First-principles data

Compound  Space group  Theory  Energy of formation [eV per atom]
tetragonal intermetallic MnAuAl2  P4/mmm  r2SCAN  -0.3